Within hybrid DFT (HSE06), tetragonal Ca2Ba2As2O (space group #139) is found to have an incompressibility of 49 GPa.
Al5P4As (space group Imm2) (at 8 GPa) was studied in DFT (r2SCAN), where its lowest zone-center optical phonon frequency (negative if imaginary) equals 89.48 cm⁻¹, its directionally averaged lattice thermal conductivity κL at room temperature equals 47.80 W/(m·K) and its average lattice thermal conductivity of the isotopically pure crystal at room temperature equals 47.80 W/(m·K).
Within PET-OMat-S (machine-learned potential), trigonal AlB7N8 (space group #156) ((0001)-plane biaxial strain: +0.5%) is found to have a directionally averaged lattice thermal conductivity κL at room temperature of 212.9 W/(m·K), a κL (⊥ c, 300 K) of 275.8 W/(m·K), a c-axis κ_lat at room temperature of 87.13 W/(m·K) and an average lattice thermal conductivity of the isotopically pure crystal at room temperature of 277.9 W/(m·K).
Within PET-OMAD-S (machine-learned potential), triclinic Hg2Mg4Te3S3 (space group #1) is found to have a transverse acoustic velocity vT in polycrystalline form of 1.666 km/s and a Debye temperature derived from elastic moduli of 183.6 K.